According to WC, Al$_{5}$RhTa [#123] has a D(E) averaged from about 0.2 eV below to about 0.2 eV above E$_{F}$ of 0.465 states/eV per atom. At the SG4 level, TlHBr$_{2}$ [#140] shows a volume per atom of 27.1 Å³/atom.